Simulation summary

- alpha-MnO2, spins ferromagnetic: revPBE magnetization M 1.00 Bohr magnetons per atom
- Al4Ga3As7 (space group R3m), +1.5% shear strain between [1-100] and [0001]: r2SCAN meta-GGA effective mass of electrons 0.09 mₑ